compound	space group	case	theory	isotropic hyperfine parameter A_iso of ¹⁴N [MHz]	nitrogen-14 anisotropic hyperfine parameter (A∥ − a)/2 [MHz]	¹⁴N nuclear quadrupole coupling constant [MHz]	site spin magnetisation (Voronoi-cell integration) [electrons]
wurtzite aluminium nitride	P63mc	point defect Au_Al, charge +1, spin 3/2, about C3v symmetry, nucleus: N with 4 Al at 1.87 to 1.90 Å, 4.8 Å from the atom with the most spin, mean of 6 alike	PBEsol on HSE06 geometries	0.62	0.64	-0.06	0.034